Computed values

| compound | space group | case | functional | remark | result |
|---|---|---|---|---|---|
| Sb<sub>2</sub>Se<sub>2</sub>Te | - | freestanding sheet | HSE06 hybrid DFT | - | computed band gap 1.11 eV |
| BiLiMg | #129 | - | r2SCAN meta-GGA | - | volume 23.1 Å³/atom |
| TaLi<sub>5</sub>S<sub>5</sub> | #12 | - | GGA-PBEsol | doubtful: it includes the strain energy of another functional's geometry | energy of formation -1.19 eV/atom |
| ZnCd<sub>2</sub>MgSe<sub>4</sub> | #44 | - | PET-OMat-S (machine-learned potential) | - | shear modulus (Hill average) 18.01 GPa; Young's modulus (Hill average) 47.83 GPa; highest zone-centre vibration of the computed cell 281.4 cm⁻¹; energy relative to the Amm2 order 5.357 meV/atom; Poisson's ratio (Hill average) 0.328; longitudinal speed of sound in a polycrystal 3.846 km/s |